When silver interstitial migration in V2AlC in #194 is calculated with optB86b-vdW on r2SCAN geometries (remark: not checked against measurements), the in-plane migration barrier, (001) plane is 0.26 eV, the Em (3D), upper bound is 7.68 eV and the formation energy of the highest transition state for Ag migration, referenced to bulk Ag is 3.96 eV. We ran harmonic transition-state theory on r2SCAN+rVV10//rev-vdW-DF2 on the dissociation of adsorbed TaCl5 into adsorbed TaCl4 and Cl on the Ta-covered, Al-terminated Al3Ta(110) surface (17.9 Ta nm⁻²) (surface cell area 1.4 nm²) (remark: the same calculation in rev-vdW-DF2 missed its lab check on clean surfaces' barriers; an adsorbed state may be short-lived; it may split as it lands; may be too fast, as any rise to the separated fragments isn't counted; further bonds break past the saddle) and found that its lg(k_fwd/s⁻¹) at 200 °C is 12.5, its lg(k_fwd/s⁻¹) at 300 °C is 12.5 and its lg(k_fwd/s⁻¹) at 400 °C is 12.5. When a technetium atom occupying a gallium lattice site in beta-Ga2O3 in #12 (charge +3, spin 1/2, on the Ga site with 4 O at a mean 1.84 Å, about Cs symmetry, nucleus: Ga with 4 O at 1.81 to 1.97 Å, 3.16 Å from the atom with the most spin, mean of 2 alike) is calculated with HSE06 (remark: the isotropic part lacks core polarization), the smallest-magnitude principal value of the ⁶⁹Ga hyperfine tensor is 25.7 MHz, the intermediate-magnitude principal value of the ⁶⁹Ga hyperfine tensor is 25.7 MHz and the largest-magnitude principal value of the ⁶⁹Ga hyperfine tensor is 38.3 MHz. We ran r2SCAN+rVV10 on a PbZr0.5Ti0.5O3(001) thin-film capacitor (polar tetragonal P4mm phase) with TiN(001) electrodes at zero bias (short circuit) (17 cation planes thick, ending in PbO, ordered alloy, rock-salt TiN strained to fit the film, abrupt single-domain model, at the interface that the polarization points toward) (remark: not checked against measurements; the electrode is strained by up to 5.5%) and found that its distance along the interface normal from the film's last cations to the 1st electrode layer is 2.83 angstrom, its out-of-plane buckling of the electrode's atomic layer adjacent to the film is 0.17 angstrom, its σ_Bader (electrode half next to the interface) is 0.49 e/nm², its average net Bader charge of the outermost O in the film is -1.23 e and its maximum O–cation rumpling at the film's termination (positive for O outward) is -0.16 angstrom. We ran r2SCAN+rVV10 on the etch step (*Si)(*SiH)SiH2 → the surface without it + SiH2(g) (SiH2 leaving; once the site has reacted with 1 H2) on Si(110) surface with each topmost Si atom bonded to one H atom (1.25 nm² surface cell) (remark: this method missed its lab check on barriers; no saddle was found) and found that its activation energy is 3.40 eV. We ran DD-PBE0 on HSE06 geometries on an interstitial fluorine atom next to an aluminum atom occupying a gallium lattice site in GaN (charge 0, spin 1/2, about Cs symmetry, nucleus: Al with 1 F at 1.72 Å and 3 N at 1.87 to 1.88 Å, part of the defect, 3.11 Å from the atom with the most spin) (remark: this charge is never the stable one; the isotropic part lacks core polarization) and found that its ²⁷Al isotropic hyperfine coupling constant is -2.66 MHz and its b(²⁷Al) = (A∥ − A_iso)/2 is 0.65 MHz. When an SnS-type monolayer of Pb2SeTe (Pb and Se above, Pb and Te below) (uniform polarization reversal at fixed lattice) is calculated with r2SCAN (remark: not checked against measurements), the energy barrier for polarization reversal is 10.43 meV per 4-atom cell. We ran r2SCAN+rVV10//rev-vdW-DF2 on CHOH* dissociating to COH* + H* on Al/Cu-terminated θ-CuAl2(101) (remark: the same calculation in rev-vdW-DF2 missed its lab check) and found that its transition-state energy relative to the adsorbed reactant is 1.39 eV. When CH3 adsorbed on Al/Ni-terminated NiAl(110) precovered with 2.4 acac per nm² (1.64 nm² cell, acac: acetylacetonate) is calculated with optB88-vdW//rev-vdW-DF2 (remark: the same calculation in rev-vdW-DF2 missed its lab check on clean surfaces; the clean surface's cell may differ in width), the E_ads − E_ads(clean surface), positive if weaker is -0.07 eV. We ran transition-state theory with Eckart tunneling on ωB97M-V//ωB97X-D3(BJ) on the gas-phase oxidative addition MoHCp(CO)2 + Si2H6 → MoH(SiH3)2Cp(CO)2 (remark: this method missed its lab check on rates; overstated, as the saddle lies below the reactants; may be far slower at low pressure) and found that its base-10 logarithm of the high-pressure-limit probability of reaction per collision at 100 °C is -1.5, its base-10 logarithm of the high-pressure-limit probability of reaction per collision at 200 °C is -2.4, its base-10 logarithm of the high-pressure-limit probability of reaction per collision at 300 °C is -2.9 and its base-10 logarithm of the high-pressure-limit probability of reaction per collision at 400 °C is -3.3. When a chromium atom occupying a hafnium lattice site in HfZrO4 in #7 (polar orthorhombic phase, Hf and Zr in alternate (001) planes, charge +1, spin 1/2, about C1 symmetry, nucleus: O with 1 Cr at 1.61 Å, 1 Hf at 2.61 Å and 1 Zr at 2.70 Å, 1.61 Å from the atom with the most spin) is calculated with HSE06 (remark: may be spin-contaminated), the isotropic ¹⁷O hyperfine constant A_iso is 16.8 MHz, the anisotropic ¹⁷O hyperfine coupling constant b (A∥ = a + 2b) is -12.4 MHz, the eQV_zz/h at the ¹⁷O nucleus is 1.18 MHz, the nuclear quadrupole coupling asymmetry η is 0.27, the ∫(ρ↑ − ρ↓) dV over the atom's Voronoi cell is -0.214 electrons and the Ns↑ − Ns↓ in the atom's PAW sphere is -0.004 electrons. When the reactant complex of the gas-phase ligand exchange SiH(CH3)2(N(CH3)2) + BH3 → SiH2(CH3)(N(CH3)2) + BH2CH3 (spin-zero state) is calculated with PW6B95-D3(BJ)//ωB97X-D3(BJ) (remark: not checked against measurements), the relative enthalpy at 298 K (vs. separated reactants) is -140.6 kJ mol⁻¹. When ferroelectric orthorhombic (Pca2_1) Hf0.5Zr0.5O2(111) sandwiched between short-circuited Pt(111) electrodes (6 cation planes thick, ordered alloy, fcc Pt strained to fit the film, abrupt single-domain model, polarization counted from cubic fluorite, with 1/2 O removed for each outermost cation at its top interface) is calculated with LDA on r2SCAN+rVV10 geometries (remark: not checked against measurements; an electrode reconstructed; such voltages were far off in lab checks, mostly with the wrong sign), the built-in bias from the top-minus-bottom electron barrier difference at zero electric displacement is -0.21 V. We ran LAK on r2SCAN geometries on hexagonal wurtzite CdSe (P6₃mc) containing 2.4×10²⁰ Cl per cm³ on Se sites, 1.39% of them (neutral dopants in a periodic supercell, lattice constants fixed at the undoped r2SCAN+rVV10 values, without SOC) (remark: not checked against measurements) and found that its electron–dopant scattering potential (rms matrix element × cell volume) for states 0.30 Å⁻¹ apart and 0.56 eV from the band edge is 170 eV Å³. When an F atom (bonded to C, and to Ti of the surface) of intact adsorbed octafluorocyclobutane on bare C54-phase TiSi2(001) (coverage = 0.64/nm2) is calculated with r2SCAN on r2SCAN+rVV10 geometries (remark: the thin slab distorts; the surface is metastable, as it has a lower form; at best metastable, as a reacted form is lower), the ground-state Bader charge of F is -0.69 e, the Bader atomic charge q(F) in the core-hole final state, hole charge counted is -0.03 e and the adsorbate Bader electron gain in the core-hole state (overstates charge transfer) is 0.68. When O on As's site next to O on As's site in zinc-blende AlAs in F-43m (charge +2, C2v symmetry, local vibrational mode: the 2nd highest of 10 found about its light atoms, shared by the defect's O and O) is calculated with HSE06 at r2SCAN's lattice (remark: further local modes may be missing), the harmonic vibrational frequency (64-site supercell, single k-point) is 475 cm-1. When Ir(CH2CHCH2)(CO)3* + O* -> Ir(CO)3* + CH2CH(CH2)O* on Ir (100) is calculated with optB88-vdW//rev-vdW-DF2 (remark: this method puts whole depositions too far uphill), the reaction energy E_rxn, non-interacting separate adsorbates is -0.24 eV. We ran r2SCAN on r2SCAN+rVV10 geometries on a C atom (in C4H10Ga; bonded to 3 H and C; one of 2 alike) of the adsorbed product of the step GaEt3 → GaEt2* + Et* on clean TiN(100) (coverage = 0.86/nm2) (remark: the product may have lower forms) and found that its ground-state Bader charge of C is 0.01 e and its highest minus lowest initial-state C 1s core-level shift (CLS) among like atoms is 0.08 eV. We ran optB86b-vdW on bilayer CaCl2 with CdI2-type layers stacked antiparallel in AbC AcB order (site letters run upward through the stack, cations lowercase and anions uppercase) (remark: not checked against measurements) and found that its VB edge position relative to E_vac on the upper side is -8.177 eV and its vacuum-aligned CBM (top-side vacuum reference) is -2.688 eV. When an N atom (in a molecule with no bond to the surface; bonded to 2 C and Zr; one of 4 alike) of intact adsorbed Zr(NMe2)4 on α-cristobalite SiO2(101) surface with 2.4 OSi(CH3)3 and 2.4 OH groups per nm² (coverage = 0.61/nm2) is calculated with HSE06 ΔSCF on r2SCAN+rVV10 geometries (remark: its lab check passed, but had no case like this; one of several forms of this termination), the EB(N 1s) (adsorbate-free surface E_vac = 0, calibrated to one experimental line) is 402.06 eV. When a Zr atom (in C9H17N2Zr; bonded to H, 2 N and 6 C, and to 3 O of the surface) of the adsorbed product of the step O-H* + ZrCp(NMe2)3 → O-Zr(C5H5)(NMe2)2* + HNMe2 on hydroxylated m-HfO2(001) at a bridging OH coverage of 7.6 nm⁻² (coverage = 0.95/nm2) is calculated with HSE06 ΔSCF on r2SCAN+rVV10 geometries (remark: not checked against measurements; the product may have lower forms; less sure for a transition metal in a compound), the Zr 3d5/2 chemical shift relative to Zr bonded to 3 N and 5 C in gaseous cyclopentadienyltris(dimethylamido)zirconium is 1.07 eV. When O interstitial near the Al2O3–Ge(001) interface (0.5 Å into the Ge from interface 2, the lower (001) face of Ge against Al2O3, bonded to 3 Ge at charge 0, bonded to 1 Al + 2 Ge at charge -2) is calculated with HSE06 (remark: one site in one model; the defect moves or rebonds away from this site; this method missed its lab check), the isotropic part of the 73Ge hyperfine tensor at the atom with the largest spin, charge state -1 is -161.4 MHz. We ran r2SCAN on an In atom (bonded to 6 O at 2.07 to 2.36 Å) in amorphous InGaO_x (In/Ga = 1/1) (pristine, quenched model 8) (remark: such values missed their lab check, which had only other elements; a learned potential made the glass) and found that its ¹¹⁵In C_Q is 179 MHz and its asymmetry parameter of the nuclear quadrupole interaction is 0.63. When the gas-phase protolysis GeCl4 + PH3 → GeCl3PH2 + HCl is calculated with transition-state theory with Eckart tunneling on r2SCAN-D4//ωB97X-D3(BJ) (remark: the same calculation in ωB97M-V missed its lab check on rates), the log10 k at 100 °C (high-pressure limit, k in cm³ molecule⁻¹ s⁻¹) is -30.5, the log10 k at 200 °C (high-pressure limit, k in cm³ molecule⁻¹ s⁻¹) is -26.8, the log10 k at 300 °C (high-pressure limit, k in cm³ molecule⁻¹ s⁻¹) is -24.3 and the log10 k at 400 °C (high-pressure limit, k in cm³ molecule⁻¹ s⁻¹) is -22.5.